DFT results

DFT (PBE) run on Be15Ta6Ni8 (Fm-3m) finished: atomic volume = 10.5 Å3/atom
PET-OMat-S+D3(BJ) (machine-learned potential) run on Ga2TeSe (P-6m2), at 1 GPa finished: atomic volume = 26.3 Å3/atom
r2SCAN meta-GGA run on Ta2NbAsO10 (Pm) finished: atomic volume = 13.2 Å3/atom
PBE+D3(BJ) run on TaMoSe4 (P-6m2) finished: atomic volume = 20.5 Å3/atom
DFT (PBEsol) run on Pb2HfRuO6 (I4/m), -2.4% biaxial strain in the (110) plane finished: atomic volume = 12.4 Å3/atom
PET-OMat-S (machine-learned potential) run on Ta2WMo3C6 (Cm), +1.5% uniaxial strain along [001] finished: atomic volume = 10.8 Å3/atom
DFT (PBE) run on Ca2FeMoAs4 (P-4m2), at 6 GPa finished: atomic volume = 18.8 Å3/atom
PET-OMat-S (machine-learned potential) run on In2Sn (Fm-3m) finished: atomic volume = 32.1 Å3/atom
PET-MAD-S 1.6 (machine-learned potential) run on In3Ga4As7 (R3m) finished: atomic volume = 25.2 Å3/atom
r2SCAN+D3(BJ) run on Sb4SeTe5 (P1), -0.5% biaxial strain in the (010) plane finished: atomic volume = 31.6 Å3/atom
GFN1-xTB (tight binding) run on InGaAl2P4 (P3m1), P3m1 order with 20% unlike pairs finished: atomic volume = 22.8 Å3/atom
PET-MAD-S 1.6+D3(BJ) (machine-learned potential) run on BaCd2CSe (P3m1), -1% biaxial strain in the (0001) plane finished: atomic volume = 23.1 Å3/atom